DFT results

Compound	Symmetry	System	Method	Remark	Result
orthorhombic Ta2Nb2MoWP6	No. 38	-	PBEsol	-	E<sub>f</sub> -0.91 eV per atom
anatase-type ZrO2	I41/amd	N substituting for O, 1 in 20	HSEsol	-	calculated energy separation between the highest filled and lowest empty states 2.489 eV; total spin moment per cell 1 μB; largest local spin magnetic moment μ<sub>spin</sub> 0.651 μB
Li<sub>2</sub>NbBiO<sub>6</sub>	R3	Hf incorporated on the Nb sublattice (HfNb), 1 in 4	PBE	-	calculated maximum gap around the Fermi energy 1.526 eV; calculated energy separation between the highest filled and lowest empty states 0.000 eV
Cd3Zn3S5Se	P3m1	neutral Cd vacancy (site 1 of 3), 36-atom cell	LDA	-	total spin moment per cell 0.001 μB; largest local spin magnetic moment μ<sub>spin</sub> 0.001 μB
GeSi<sub>2</sub>C<sub>2</sub>Sn(11-20) surface	P3m1	5.2 Å film	PBEsol	-	γ<sub>surf</sub> 1.10 J/m^2
BiSbSe<sub>2</sub>Te	R3m	atomically thin sheet, 1 layer	PBE+D3(BJ)	-	ionization potential (IP) 5.56 eV
Al<sub>5</sub>In<sub>3</sub>Ga<sub>4</sub>As<sub>12</sub>	P1	-	WC	doubtful: it includes the strain energy of another functional's geometry	E<sub>f</sub> -0.32 eV per atom
Cd3Zn2S4Se	Cm	neutral Zn vacancy (next to 3 S and 1 Se), 30-atom cell	PBE	-	mean radial displacement of the defect's first coordination shell (positive outward) 0.019 Å; maximum displacement of a host atom from its unrelaxed position 0.331 Å
In<sub>2</sub>SeS	P-6m2	-	PBE+D3(BJ)	-	unit cell dimension a 3.949 Å; c-axis lattice parameter 16.29 Å
Zn<sub>2</sub>HfSnO<sub>6</sub>	R3	neutral Zn vacancy (VZn) (site 2 of 2), 40-atom cell	PBE	-	calculated maximum gap around the Fermi energy 2.588 eV; calculated energy separation between the highest filled and lowest empty states 0.072 eV
ZrTi<sub>7</sub>N<sub>4</sub>(010) surface	Amm2	3.5 Å film	revPBE	-	calculated energy band gap 0.00 eV
antimony tritelluride	Pnma	atomically thin sheet, 1 layer	HSEsol	-	calculated minimum direct band gap 1.221 eV
WSiC2	P63mc	(11-20) surface, 7.7 Å film	PW91	-	WF 4.71 eV
PdPtS<sub>2</sub>(100) surface	P2/m	21.4 Å film	SCAN	doubtful: it includes the strain energy of another functional's geometry	γ<sub>surf</sub> 0.73 J/m^2
B<sub>2</sub>NP(11-20) surface	R3m	4.3 Å film	PBEsol	-	γ<sub>surf</sub> 1.12 J/m^2
rock-salt manganous oxide	-	-	LDA	not the ground state	net spin moment 2.23 μ_B/atom
In<sub>4</sub>PSb<sub>3</sub>	Pmm2	-	PET-OMat-S (machine-learned potential)	-	isotropic shear modulus μ (Hill approximation) 21.00 GPa; Young's modulus (Voigt–Reuss–Hill average) 53.67 GPa; ν (Hill average) 0.278; Vickers hardness H<sub>V</sub> from an empirical formula 3.171 GPa; speed of sound (longitudinal, polycrystalline) 3.602 km s⁻¹; polycrystalline transverse sound velocity 1.998 km s⁻¹
In2Al2PAs3	Pmm2	-	PET-OMat-S (machine-learned potential)	-	isotropic shear modulus μ (Hill approximation) 32.51 GPa; Young's modulus (Voigt–Reuss–Hill average) 82.57 GPa; ν (Hill average) 0.270; Vickers hardness H<sub>V</sub> from an empirical formula 4.909 GPa; speed of sound (longitudinal, polycrystalline) 4.855 km s⁻¹; polycrystalline transverse sound velocity 2.725 km s⁻¹
LiDyS2	R-3m	-	PBE	-	net spin moment 1.25 μ_B/atom
diamond cubic Si	Fd-3m	(311) surface, 9.8 Å film, hydrogen-capped	rSCAN	-	ionization potential (IP) 5.20 eV
Sn<sub>2</sub>SeTe	P4/mmm	-	LDA	-	unit cell dimension a 4.288 Å; c-axis lattice parameter 6.045 Å; crystal density 6.633 g/cm3; average nearest-neighbor distance 3.022 Å; average bond length from Sn to its 6 closest atoms 3.029 Å
M'-type yttrium orthotantalate(010) surface	-	5.4 Å film	HSE06@PBE	-	ionization potential (IP) 8.90 eV
InGaPAs	Pmc2<sub>1</sub>	-	PBEsol	-	mean atomic volume 23.9 Å³/atom
MoW<sub>2</sub>O<sub>9</sub>	P-3m1	-	PBEsol	-	crystal density 6.118 g/cm3; average nearest-neighbor distance 1.899 Å; unit cell dimension a 5.378 Å; c-axis lattice parameter 6.585 Å; average bond length from W to its 6 closest atoms 1.904 Å; average bond length from Mo to its 6 closest atoms 1.895 Å